compound  system  theory  remark  result
C₂H₂/monoclinic HfO₂(1̄11) adsorption system, bare surface  coverage 0.76 per nm², intact  HSE06-D3//r2SCAN+rVV10  -  adsorption energy E_ads (negative = exothermic) -1.36 eV
amorphous In-Ga mixed oxide with a molar In-to-Ga ratio of 3:1  nearest metal to an H on metal at an O vacancy holding one H (charge +1)  HSE06 ΔSCF on r2SCAN geometries  not checked against measurements; a learned potential made the glass; without the cell's charged background, about 0.2 eV higher per unit of positive charge; some sites include a lasting rearrangement of the glass  In 3d BE shift vs. the defect-free film's In mean (average of 14 In sites) 0.13 eV; lowest shift in In 3d core-electron binding energy (ΔCEBE) among 14 indium sites, measured from the indium mean in the defect-free film -0.16 eV; In 3d core-level shift (CLS) from the mean In 3d BE of the defect-free film, maximum across the 14 sites that are In 0.39 eV; site-averaged indium 3d core-electron binding energy shift (ΔCEBE) for the 3 sites bonded to 4 oxygen and 1 hydrogen atoms, relative to the indium mean in the defect-free film 0.23 eV; site-averaged indium 3d core-electron binding energy shift (ΔCEBE) for the 10 sites bonded to 5 oxygen and 1 hydrogen atoms, relative to the indium mean in the defect-free film 0.08 eV